We ran PBE on CrRe<sub>11</sub>B<sub>4</sub> (space group Amm2) and found that its net moment is 0.00 μB/atom. When RbCuScN2 (space group P-4m2) (+1% uniaxial strain along [100]) is calculated with PBE, the net moment is 0.12 μB/atom.